At the r²SCAN + spin-orbit coupling level, ε-AuSn2 (r2SCAN-relaxed structure, a < b < c) shows a (ρ₀λ)_a, constant mean free path of 26.1 ×10⁻¹⁶ Ω m², a (ρ₀λ)_b, constant mean free path of 27.7 ×10⁻¹⁶ Ω m², a resistivity–mean free path product for transport along c, constant-λ approximation of 39.2 ×10⁻¹⁶ Ω m² and a ratio λ/⟨σ⟩ of mean free path to direction-averaged conductivity (constant λ) of 30.0 ×10⁻¹⁶ Ω m².
At the r²SCAN + spin-orbit coupling level, HgK in P-1, No. 2 (r2SCAN-relaxed structure, a < b < c) shows a ratio λ/⟨σ⟩ of mean free path to direction-averaged conductivity (constant λ) of 50.6 ×10⁻¹⁶ Ω m².
At the r²SCAN level, Heusler Au2InZr in Fm-3m, No. 225 (crystal structure from r2SCAN) shows a ρ₀λ product (constant mean free path approximation) of 14.6 ×10⁻¹⁶ Ω m².
At the LAK level, Ca5Si3 in I4/mcm, No. 140 (crystal structure from r2SCAN) (remark: the structure isn't fully relaxed; its Fermi surface is small, so slight doping could change this greatly) shows a (ρ₀λ)_a, constant mean free path of 228 ×10⁻¹⁶ Ω m², a resistivity–mean free path product for transport along c, constant-λ approximation of 259 ×10⁻¹⁶ Ω m² and a ratio λ/⟨σ⟩ of mean free path to direction-averaged conductivity (constant λ) of 237 ×10⁻¹⁶ Ω m².
According to HSE, AlBaGe in P-6m2, No. 187 (crystal structure from r2SCAN) (remark: the lattice has imaginary phonons at 295 K in one or more functionals) has a (ρ₀λ)_a, constant mean free path of 18.7 ×10⁻¹⁶ Ω m², a resistivity–mean free path product for transport along c, constant-λ approximation of 39.0 ×10⁻¹⁶ Ω m² and a ratio λ/⟨σ⟩ of mean free path to direction-averaged conductivity (constant λ) of 22.6 ×10⁻¹⁶ Ω m².
According to r²SCAN, Sn2Ta in Fddd, No. 70 (r2SCAN-relaxed structure, a < b < c) has a (ρ₀λ)_a, constant mean free path of 18.9 ×10⁻¹⁶ Ω m², a (ρ₀λ)_b, constant mean free path of 15.1 ×10⁻¹⁶ Ω m², a resistivity–mean free path product for transport along c, constant-λ approximation of 23.5 ×10⁻¹⁶ Ω m² and a ratio λ/⟨σ⟩ of mean free path to direction-averaged conductivity (constant λ) of 18.6 ×10⁻¹⁶ Ω m².
According to r²SCAN + spin-orbit coupling, CClLa2 in R-3m, No. 166 (crystal structure from r2SCAN) has a (ρ₀λ)_a, constant mean free path of 15.9 ×10⁻¹⁶ Ω m², a resistivity–mean free path product for transport along c, constant-λ approximation of 77.4 ×10⁻¹⁶ Ω m² and a ratio λ/⟨σ⟩ of mean free path to direction-averaged conductivity (constant λ) of 21.6 ×10⁻¹⁶ Ω m².
At the GGA-PBEsol level, L10 AgSbTe2 (crystal structure from r2SCAN) (remark: without dispersion, so weakly bound layers or chains may lie too far apart; the lattice has imaginary phonons at 295 K in one or more functionals) shows a (ρ₀λ)_a, constant mean free path of 15.9 ×10⁻¹⁶ Ω m², a resistivity–mean free path product for transport along c, constant-λ approximation of 18.3 ×10⁻¹⁶ Ω m² and a ratio λ/⟨σ⟩ of mean free path to direction-averaged conductivity (constant λ) of 16.6 ×10⁻¹⁶ Ω m².
According to LAK, tetragonal RuTa (crystal structure from r2SCAN) (remark: the lattice has imaginary phonons at 295 K in one or more functionals) has a (ρ₀λ)_a, constant mean free path of 7.55 ×10⁻¹⁶ Ω m², a resistivity–mean free path product for transport along c, constant-λ approximation of 4.85 ×10⁻¹⁶ Ω m² and a ratio λ/⟨σ⟩ of mean free path to direction-averaged conductivity (constant λ) of 6.37 ×10⁻¹⁶ Ω m².
According to GGA-PBEsol, La3Sn7 in Cmmm, No. 65 (r2SCAN-relaxed structure, a < c < b) has a (ρ₀λ)_a, constant mean free path of 19.4 ×10⁻¹⁶ Ω m², a (ρ₀λ)_b, constant mean free path of 31.6 ×10⁻¹⁶ Ω m², a resistivity–mean free path product for transport along c, constant-λ approximation of 23.6 ×10⁻¹⁶ Ω m² and a ratio λ/⟨σ⟩ of mean free path to direction-averaged conductivity (constant λ) of 23.9 ×10⁻¹⁶ Ω m².
According to r²SCAN + spin-orbit coupling, As6Ge6Na in C2/m, No. 12 (structure optimized with r2SCAN, axes chosen so that a > c > b) has a ratio λ/⟨σ⟩ of mean free path to direction-averaged conductivity (constant λ) of 37.2 ×10⁻¹⁶ Ω m².
According to r²SCAN, Hg2Sn2Sr in C2/m, No. 12 (structure optimized with r2SCAN, axes chosen so that a > c > b) has a ratio λ/⟨σ⟩ of mean free path to direction-averaged conductivity (constant λ) of 41.6 ×10⁻¹⁶ Ω m².